[r²SCAN+rVV10] AlN(0001), with three F for every four top Al atoms, after adsorbing 8.0 HF per nm², 1.00 nm² cell (remark: a rebuilt layer, which a real surface needn't reach; the polar slab has an unscreened field): mean length of the intact back bonds to F before the modification (lifted surface Al bonded to 2 F of the added atoms) = 1.837 Å
[HSE06 on r²SCAN geometries] gallium zinc oxide (amorphous, 5 Ga per 1 Zn), O atom (neighbours Ga at 1.87 Å (which has 5 O), Ga at 1.95 Å (6 O), Ga at 1.98 Å (5 O), Ga at 2.34 Å (4 O); 3.74 Å from the defect) at an O vacancy (charge 0; the missing O was bonded to 3 Ga; nearest metals Ga at 1.5 Å, Ga at 1.6 Å, Ga at 2.2 Å, Ga at 3.1 Å and Zn at 3.5 Å) (remark: such values missed their lab check; a learned potential made the glass): ¹⁷O C_Q = -1.51 MHz, asymmetry η_Q of the quadrupole coupling tensor = 0.63